Formula & Space group & Functional & Film k at 248 nm & Re(ñ) of the film at 248 nm \\
\hline
Pb$_{3}$Re$_{3}$O$_{11}$ & No. 201 & r²SCAN, with independent particles & 0.89 & 2.12 \\
Li4Ag2Te3 & P-3m1 & r²SCAN+D4 with the gap of HSE06, with independent particles & 1.51 & 3.25 \\
MnAl$_{6}$C$_{5}$ & No. 13 & r²SCAN with the gap of HSE06, with independent particles & 1.07 & 3.34 \\
AgCuCo$_{2}$O$_{4}$ & No. 166 & r²SCAN+U with the gap of HSE06, with independent particles & 1.72 & 2.81 \\
SnTaS$_{2}$ & No. 194 & r²SCAN, with independent particles & 1.58 & 2.71 \\
BaOsIrB$_{2}$ & No. 66 & r²SCAN, with independent particles & 1.53 & 2.58 \\
LiBa$_{3}$Ru$_{2}$O$_{9}$ & No. 63 & r²SCAN with the gap of HSE06, with independent particles & 0.47 & 2.10 \\
Li$_{6}$Mg$_{2}$ZnSi$_{3}$Te$_{12}$ & No. 82 & r²SCAN with the gap of HSE06, with independent particles & 1.59 & 2.84 \\